1. CaIr2P2 (P3221): r2SCAN with spin–orbit coupling (remark: The undoped crystal's own electrons and holes change the coefficient by 10 μV/K or more up to 10¹⁸ per cm³ at 300 K, up to 10²⁰ at 600 K and up to 10²⁰ at 900 K, and the second set's often at heavier doping and lower temperature too. Those values, of which some even have their sign reversed, hang on the gap, and on giving electrons and holes the same relaxation time. r2SCAN usually makes a gap too narrow. HSE06 gives these bands a gap of 0.57 eV) ratio of a-axis electrical conductivity to relaxation time at 300 K without doping 0.0055 ×10¹⁸ per Ω m s, ratio of a-axis electrical conductivity to relaxation time at 600 K without doping 0.41 ×10¹⁸ per Ω m s, ratio of a-axis electrical conductivity to relaxation time at 900 K without doping 2.1 ×10¹⁸ per Ω m s, relaxation-time-normalized electrical conductivity of the undoped crystal parallel to the c axis at 300 K 0.0083 ×10¹⁸ per Ω m s, relaxation-time-normalized electrical conductivity of the undoped crystal parallel to the c axis at 600 K 0.63 ×10¹⁸ per Ω m s, relaxation-time-normalized electrical conductivity of the undoped crystal parallel to the c axis at 900 K 3.3 ×10¹⁸ per Ω m s
2. Ag₂CoCr₂S₆ (No. 12): r2SCAN (remark: may be too low, without LO-TO splitting) phonon cut-off frequency ν_max 401 1/cm
3. RbIO₃ (No. 160): r2SCAN largest linear electro-optic coefficient 8.16 pm/V, largest product of the cubed refractive index and the Pockels coefficient 48.4 pm/V, maximum electro-optic figure of merit n³r/ε (ε along the field) 6.62 pm/V
4. Mo₂Ga₂C (No. 194): r2SCAN superconducting Tc (mu* = 0.10) 0.12 K, superconducting Tc (mu* = 0.16) 0.00 K
5. albite (NaAlSi₃O₈), hole-type charge carriers: r2SCAN with spin–orbit coupling (remark: The holes are so heavy that they may hop rather than move in bands, which the calculation assumes) thermopower S with 1e+18 carriers/cm³ at 300 K 734 μV K⁻¹, thermopower S with 1e+19 carriers/cm³ at 300 K 535 μV K⁻¹, thermopower S with 1e+20 carriers/cm³ at 300 K 338 μV K⁻¹, thermopower S with 1e+21 carriers/cm³ at 300 K 146 μV K⁻¹
6. BaAl₂Si₂ (No. 139), hole-type charge carriers: HSE06 with spin–orbit coupling (S²σ/τ)_max at T = 300 K 0.66 ×10¹⁰ W/(m K² s), (S²σ/τ)_max at T = 600 K 0.93 ×10¹⁰ W/(m K² s), (S²σ/τ)_max at T = 900 K 1.7 ×10¹⁰ W/(m K² s)
7. Sr₆ZrO₈ (No. 225), for T = 600 K: r2SCAN cubic force at classical thermal amplitudes (% of harmonic) 22, 4ph percentage of the scattering rate of heat-carrying modes 10, wave-like tunneling share of κ_L in percent 19
8. CaCuScTe₂Se (No. 63), mobile electrons: HSE06 with spin–orbit coupling thermopower S with 1e+18 carriers/cm³ at 300 K -421 μV K⁻¹, thermopower S with 1e+19 carriers/cm³ at 300 K -230 μV K⁻¹, thermopower S with 1e+20 carriers/cm³ at 300 K -81 μV K⁻¹, thermopower S with 1e+21 carriers/cm³ at 300 K -30 μV K⁻¹
9. NaNb₃O₈ (No. 59): r2SCAN (remark: without LO-TO splitting) top zone-centre optical mode 992 1/cm
10. MgTa2O6 (P321): r2SCAN largest linear electro-optic coefficient 1.30 pm/V, largest product of the cubed refractive index and the Pockels coefficient 13.5 pm/V, maximum electro-optic figure of merit n³r/ε (ε along the field) 0.62 pm/V
11. LaRuSi (No. 129): r2SCAN unscreened plasma energy ħω_pl 3.5 eV, RMS Fermi speed 0.37 ×10⁶ m/s, Fermi-level density of states g(E_F) summed over spin 0.77 per eV per atom, total e–ph coupling constant 0.51, transport e-ph coupling strength (λ_tr) 0.59, λ_tr-weighted median phonon energy 12 meV
12. SrCd₂As₂ (No. 164), for T = 300 K: r2SCAN+rVV10 lattice contribution to the thermal conductivity 3.2 W/(m·K), phonon thermal conductivity of the isotopically pure crystal 3.3 W/(m·K), lattice thermal conductivity of a polycrystal with 100 nm grains 2.0 W/(m·K), lattice thermal diffusivity α_L 2.1 mm²/s, isochoric volumetric heat capacity 1.58 MJ/(m³ K), anharmonic phonon line width in % of frequency (heat-capacity-weighted average) 2.9
13. Sr₃Ga₂O₆ (No. 139), mobile electrons: r2SCAN with spin–orbit coupling (S²σ/τ)_max at T = 300 K 3.0 ×10¹⁰ W/(m K² s), (S²σ/τ)_max at T = 600 K 8.4 ×10¹⁰ W/(m K² s), (S²σ/τ)_max at T = 900 K 14 ×10¹⁰ W/(m K² s)
14. NdTeCl (No. 129): r2SCAN+rVV10 (remark: 4f levels left out) E_hull 0.0 meV per atom, volumetric mass density 6.29 g/cc, formation energy with SOC -2.209 eV/atom
15. PdGeF₆ (No. 148), for T = 600 K: r2SCAN 50% thermal conductivity accumulation frequency 45 1/cm, 90% thermal conductivity accumulation frequency 105 1/cm
16. ZnNiSi₂O₆ (No. 15): r2SCAN+U and HSE06 wavenumber of the highest-lying longitudinal polar phonon 1129 1/cm
17. VOCl (Pmmn): r2SCAN+U+rVV10 pressure shift rate of the highest-frequency vibrational mode 7.9 cm-1/GPa, Grüneisen parameter of the highest-frequency mode 0.40, lowest Grüneisen parameter among modes from 50 cm-1 upward -0.4, modulus of volume elasticity 31 GPa
18. Mg2ZnS3 (Cc): r2SCAN elastic stiffness C11 106 GPa, elastic stiffness C12 49.3 GPa, elastic stiffness C13 41.2 GPa, elastic stiffness C22 106 GPa, elastic stiffness C23 42.4 GPa, elastic stiffness C33 113 GPa
19. CuScSeS (No. 12): r2SCAN rms displacement u_rms of Cu along [100] at T = 298 K 0.104 angstrom, u_rms(Cu) along b at 298 K 0.108 angstrom, r.m.s. amplitude of thermal vibration of Cu along the c-axis at T = 298 K 0.129 angstrom, rms displacement u_rms of Sc along [100] at T = 298 K 0.092 angstrom, u_rms(Sc) along b at 298 K 0.084 angstrom, r.m.s. amplitude of thermal vibration of Sc along the c-axis at T = 298 K 0.090 angstrom
20. Ba4Bi3SbO12 (C2/m): r2SCAN with spin–orbit coupling (remark: The undoped crystal's own electrons and holes change the coefficient by 10 μV/K or more up to 10¹⁸ per cm³ at 900 K, and the second set's often at heavier doping and lower temperature too. Those values hang on the gap, and on giving electrons and holes the same relaxation time. r2SCAN usually makes a gap too narrow. HSE06 gives these bands a gap of 1.33 eV) intrinsic conductivity normalised by the relaxation time τ at 600 K 0.0017 ×10¹⁸ per Ω m s, intrinsic conductivity normalised by the relaxation time τ at 900 K 0.056 ×10¹⁸ per Ω m s
21. BiScO₄ (No. 13): r2SCAN with spin–orbit coupling intrinsic S at T = 900 K (DOS scattering model) -851 μV K⁻¹
22. HfB2O5 (P21/c), at 600 K: r2SCAN lattice contribution to the thermal conductivity 6.4 W/(m·K), phonon thermal conductivity of the isotopically pure crystal 6.5 W/(m·K), lattice thermal conductivity of a polycrystal with 100 nm grains 4.4 W/(m·K), lattice thermal diffusivity α_L 1.6 mm²/s, isochoric volumetric heat capacity 4.01 MJ/(m³ K), anharmonic phonon line width in % of frequency (heat-capacity-weighted average) 1.9
23. Ca₂Mg₂As₂O (No. 139): r2SCAN 1D u_rms(Ca) at 0 K 0.050 angstrom, 1D u_rms(Mg) at 0 K 0.056 angstrom, 1D u_rms(As) at 0 K 0.041 angstrom, 1D u_rms(O) at 0 K 0.056 angstrom
24. BaCr(AsO₄)₂ (No. 12), for T = 300 K: r2SCAN+U lattice contribution to the thermal conductivity 2.6 W/(m·K), phonon thermal conductivity of the isotopically pure crystal 2.6 W/(m·K), lattice thermal conductivity of a polycrystal with 100 nm grains 2.2 W/(m·K), lattice thermal diffusivity α_L 1.2 mm²/s, isochoric volumetric heat capacity 2.14 MJ/(m³ K), anharmonic phonon line width in % of frequency (heat-capacity-weighted average) 3.2